Simulation summary

[rev-vdW-DF2] AlH2I_ads on molybdenum (110) (remark: this method missed its lab check on binding energies; a bond is so stretched that an adsorbate may be little more than its pieces): harmonic Gibbs free energy of adsorption at 10 Pa and 200 °C = -2.46 eV, harmonic Gibbs free energy of adsorption at 10 Pa and 300 °C = -2.21 eV, harmonic Gibbs free energy of adsorption at 10 Pa and 400 °C = -1.96 eV
[r2SCAN+rVV10//rev-vdW-DF2] BF3 adsorbed on Ir(211) (remark: the same calculation in rev-vdW-DF2 missed its lab check on binding energies): harmonic Gibbs free energy of adsorption at 10 Pa and 200 °C = 0.67 eV, harmonic Gibbs free energy of adsorption at 10 Pa and 300 °C = 0.87 eV, harmonic Gibbs free energy of adsorption at 10 Pa and 400 °C = 1.07 eV
[RPBE//rev-vdW-DF2] HN(CH3)2 adsorbed on the Co/Si-terminated CoSi(100) surface (remark: the same calculation in rev-vdW-DF2 missed its lab check on binding energies): harmonic Gibbs free energy of adsorption at 10 Pa and 200 °C = 0.67 eV, harmonic Gibbs free energy of adsorption at 10 Pa and 300 °C = 0.93 eV, harmonic Gibbs free energy of adsorption at 10 Pa and 400 °C = 1.18 eV
[rev-vdW-DF2] Al(CH3)Cl2 adsorbed on Ru(0001) (remark: this method missed its lab check on binding energies; a bond is so stretched that an adsorbate may be little more than its pieces; some starts fell apart, so it may be short-lived): harmonic Gibbs free energy of adsorption at 10 Pa and 200 °C = -1.20 eV, harmonic Gibbs free energy of adsorption at 10 Pa and 300 °C = -0.94 eV, harmonic Gibbs free energy of adsorption at 10 Pa and 400 °C = -0.69 eV
[r2SCAN+rVV10//rev-vdW-DF2] SiCl3N(CH3)2 adsorbed on the (131) surface of C54-phase TiSi2 with mixed Si/Ti termination (lattice parameters a < b < c) (remark: the same calculation in rev-vdW-DF2 missed its lab check on binding energies): harmonic Gibbs free energy of adsorption at 10 Pa and 200 °C = 0.18 eV, harmonic Gibbs free energy of adsorption at 10 Pa and 300 °C = 0.47 eV, harmonic Gibbs free energy of adsorption at 10 Pa and 400 °C = 0.76 eV
[optB88-vdW//rev-vdW-DF2] SiHBr3 on tetragonal MoSi2(112) with Si termination (remark: the same calculation in rev-vdW-DF2 missed its lab check on binding energies): harmonic Gibbs free energy of adsorption at 10 Pa and 200 °C = 0.67 eV, harmonic Gibbs free energy of adsorption at 10 Pa and 300 °C = 0.92 eV, harmonic Gibbs free energy of adsorption at 10 Pa and 400 °C = 1.17 eV
[RPBE//rev-vdW-DF2] HCl(ads) on Al-terminated CuAl2(001), θ phase (remark: the same calculation in rev-vdW-DF2 missed its lab check on binding energies; some starts fell apart, so it may be short-lived): harmonic Gibbs free energy of adsorption at 10 Pa and 200 °C = 0.91 eV, harmonic Gibbs free energy of adsorption at 10 Pa and 300 °C = 1.10 eV, harmonic Gibbs free energy of adsorption at 10 Pa and 400 °C = 1.30 eV
[optB88-vdW//rev-vdW-DF2] Al(N(CH3)2)(CH3)2 on the Al-terminated Al3Ta(110) surface (remark: the same calculation in rev-vdW-DF2 missed its lab check on binding energies; some starts fell apart, so it may be short-lived): harmonic Gibbs free energy of adsorption at 10 Pa and 200 °C = -0.39 eV, harmonic Gibbs free energy of adsorption at 10 Pa and 300 °C = -0.07 eV, harmonic Gibbs free energy of adsorption at 10 Pa and 400 °C = 0.24 eV
[optB88-vdW//rev-vdW-DF2] H2O adsorption on Ni-terminated δ-Ni2Si(100), axes ordered b < a < c (remark: the same calculation in rev-vdW-DF2 missed its lab check on binding energies): harmonic Gibbs free energy of adsorption at 10 Pa and 200 °C = 0.40 eV, harmonic Gibbs free energy of adsorption at 10 Pa and 300 °C = 0.61 eV, harmonic Gibbs free energy of adsorption at 10 Pa and 400 °C = 0.81 eV
[rev-vdW-DF2] F adsorbed on the Al-terminated γ-TiAl(110) surface (remark: this method missed its lab check on binding energies): harmonic Gibbs free energy of adsorption at 10 Pa and 200 °C = -4.35 eV, harmonic Gibbs free energy of adsorption at 10 Pa and 300 °C = -4.14 eV, harmonic Gibbs free energy of adsorption at 10 Pa and 400 °C = -3.93 eV
[RPBE//rev-vdW-DF2] O2/Mo3Si(110) (Si-terminated) (remark: the same calculation in rev-vdW-DF2 missed its lab check on binding energies): harmonic Gibbs free energy of adsorption at 10 Pa and 200 °C = -0.63 eV, harmonic Gibbs free energy of adsorption at 10 Pa and 300 °C = -0.38 eV, harmonic Gibbs free energy of adsorption at 10 Pa and 400 °C = -0.14 eV
[RPBE//rev-vdW-DF2] HF* on mixed Ru/Si-terminated RuSi(110) (CsCl structure) (remark: the same calculation in rev-vdW-DF2 missed its lab check on binding energies): harmonic Gibbs free energy of adsorption at 10 Pa and 200 °C = 0.83 eV, harmonic Gibbs free energy of adsorption at 10 Pa and 300 °C = 1.01 eV, harmonic Gibbs free energy of adsorption at 10 Pa and 400 °C = 1.18 eV
[optB88-vdW//rev-vdW-DF2] AlF3 adsorbed on Al/Rh-terminated RhAl(110) (remark: the same calculation in rev-vdW-DF2 missed its lab check on binding energies): harmonic Gibbs free energy of adsorption at 10 Pa and 200 °C = -0.82 eV, harmonic Gibbs free energy of adsorption at 10 Pa and 300 °C = -0.56 eV, harmonic Gibbs free energy of adsorption at 10 Pa and 400 °C = -0.31 eV
[rev-vdW-DF2] chlorine adatom on the aluminum-terminated RuAl(100) surface (remark: this method missed its lab check on binding energies): harmonic Gibbs free energy of adsorption at 10 Pa and 200 °C = -3.26 eV, harmonic Gibbs free energy of adsorption at 10 Pa and 300 °C = -3.06 eV, harmonic Gibbs free energy of adsorption at 10 Pa and 400 °C = -2.86 eV
[r2SCAN+rVV10//rev-vdW-DF2] SiCl2F2 on tetragonal WSi2(112) with Si termination (remark: the same calculation in rev-vdW-DF2 missed its lab check on binding energies): harmonic Gibbs free energy of adsorption at 10 Pa and 200 °C = 0.86 eV, harmonic Gibbs free energy of adsorption at 10 Pa and 300 °C = 1.09 eV, harmonic Gibbs free energy of adsorption at 10 Pa and 400 °C = 1.33 eV
[r2SCAN+rVV10//rev-vdW-DF2] Rh(acac)(cod) adsorbed on Rh(211), acac: acetylacetonate, cod: 1,5-cyclooctadiene (remark: the same calculation in rev-vdW-DF2 missed its lab check on binding energies; the slab's lower magnetic state isn't used): harmonic Gibbs free energy of adsorption at 10 Pa and 200 °C = -2.14 eV, harmonic Gibbs free energy of adsorption at 10 Pa and 300 °C = -1.82 eV, harmonic Gibbs free energy of adsorption at 10 Pa and 400 °C = -1.50 eV
[rev-vdW-DF2] Ni(CO)4 adsorbed on the Ni/Si-terminated NiSi(111) surface (remark: this method missed its lab check on binding energies; some starts fell apart, so it may be short-lived): harmonic Gibbs free energy of adsorption at 10 Pa and 200 °C = 0.27 eV, harmonic Gibbs free energy of adsorption at 10 Pa and 300 °C = 0.56 eV, harmonic Gibbs free energy of adsorption at 10 Pa and 400 °C = 0.85 eV
[r2SCAN+rVV10//rev-vdW-DF2] Si-terminated TiSi(210) slab with SiH2Cl2 adsorbed (bulk axes b < c < a) (remark: the same calculation in rev-vdW-DF2 missed its lab check on binding energies): harmonic Gibbs free energy of adsorption at 10 Pa and 200 °C = -0.21 eV, harmonic Gibbs free energy of adsorption at 10 Pa and 300 °C = 0.05 eV, harmonic Gibbs free energy of adsorption at 10 Pa and 400 °C = 0.31 eV
[optB88-vdW//rev-vdW-DF2] SiH3OC(CH3)(CHC(CH3)(O)) adsorbed on Cu(111) (remark: the same calculation in rev-vdW-DF2 missed its lab check on binding energies; a lower, chelated state may have been missed; some starts fell apart, so it may be short-lived): harmonic Gibbs free energy of adsorption at 10 Pa and 200 °C = 0.55 eV, harmonic Gibbs free energy of adsorption at 10 Pa and 300 °C = 0.82 eV, harmonic Gibbs free energy of adsorption at 10 Pa and 400 °C = 1.09 eV
[r2SCAN+rVV10//rev-vdW-DF2] CH3CH(CH3)OH/Al3Ti(110) (Al-terminated) (remark: the same calculation in rev-vdW-DF2 missed its lab check on binding energies): harmonic Gibbs free energy of adsorption at 10 Pa and 200 °C = 0.32 eV, harmonic Gibbs free energy of adsorption at 10 Pa and 300 °C = 0.56 eV, harmonic Gibbs free energy of adsorption at 10 Pa and 400 °C = 0.80 eV
[optB88-vdW//rev-vdW-DF2] C(CH2CH3)CH2CH2CH2CH ring adsorbed on Al/Ir-terminated IrAl(110) (remark: the same calculation in rev-vdW-DF2 missed its lab check on binding energies): harmonic Gibbs free energy of adsorption at 10 Pa and 200 °C = 0.21 eV, harmonic Gibbs free energy of adsorption at 10 Pa and 300 °C = 0.50 eV, harmonic Gibbs free energy of adsorption at 10 Pa and 400 °C = 0.78 eV
[r2SCAN+rVV10//rev-vdW-DF2] AlCl2F adsorbed on the Al/Co-terminated CoAl(110) surface (remark: the same calculation in rev-vdW-DF2 missed its lab check on binding energies; some starts fell apart, so it may be short-lived; the slab's lower magnetic state isn't used): harmonic Gibbs free energy of adsorption at 10 Pa and 200 °C = -0.97 eV, harmonic Gibbs free energy of adsorption at 10 Pa and 300 °C = -0.70 eV, harmonic Gibbs free energy of adsorption at 10 Pa and 400 °C = -0.45 eV
[r2SCAN+rVV10//rev-vdW-DF2] adsorbed SiI2 on the Si-terminated (011) surface of MnP-type RhSi (axis convention b < a < c) (remark: the same calculation in rev-vdW-DF2 missed its lab check on binding energies; some starts fell apart, so it may be short-lived): harmonic Gibbs free energy of adsorption at 10 Pa and 200 °C = -2.02 eV, harmonic Gibbs free energy of adsorption at 10 Pa and 300 °C = -1.75 eV, harmonic Gibbs free energy of adsorption at 10 Pa and 400 °C = -1.49 eV
[optB88-vdW//rev-vdW-DF2] C(CH2)CHCHCHCH ring adsorbed on Al/Sc-terminated Al3Sc(111) (remark: the same calculation in rev-vdW-DF2 missed its lab check on binding energies): harmonic Gibbs free energy of adsorption at 10 Pa and 200 °C = -1.07 eV, harmonic Gibbs free energy of adsorption at 10 Pa and 300 °C = -0.79 eV, harmonic Gibbs free energy of adsorption at 10 Pa and 400 °C = -0.51 eV